DFT results

- ZrPt₃Se₅Te₃ (space group P3m1, no. 156), +0.75% shear strain between [11-20] and [1-100]: r²SCAN+rVV10 density of states within about 0.4 eV of the Fermi level 0.294 states/eV per atom, energy relative to the unstrained cell 0.193 meV/atom, shear stress 0.360 GPa
- D024 ZrPd3 (space group P63/mmc): DFT (r2SCAN) density of states within about 0.4 eV of the Fermi level 0.187 states/eV per atom
- Zr₃TaSi₄C₈ (space group P1, no. 1): DFT (PBEsol) density of states within about 0.4 eV of the Fermi level 0.193 states/eV per atom
- Ti₆MoCu (space group I4/mmm, no. 139): SG4 density of states within about 0.4 eV of the Fermi level 1.287 states/eV per atom
- KRb2Pb2Cl8 (space group P-1): DFT (r2SCAN) (remark: doubtful: the average over energy may be far from the value at the Fermi level itself, and can even change the other way) density of states within about 0.4 eV of the Fermi level 0.278 states/eV per atom
- Mg₂Mo₄NiRh₅ (space group I4/mmm, no. 139), +1% biaxial strain in the (001) plane: DFT (r2SCAN) density of states within about 0.4 eV of the Fermi level 0.661 states/eV per atom, mean in-plane stress, positive in tension 3.246 GPa
- NaCl-type ScBi: vdW-DF2 density of states within about 0.4 eV of the Fermi level 0.250 states/eV per atom
- VNiSi (space group Pnma, no. 62), -1% biaxial strain in the (010) plane: DFT (r2SCAN) density of states within about 0.4 eV of the Fermi level 0.736 states/eV per atom, energy relative to the unstrained cell 1.924 meV/atom, mean in-plane stress, positive in tension -2.515 GPa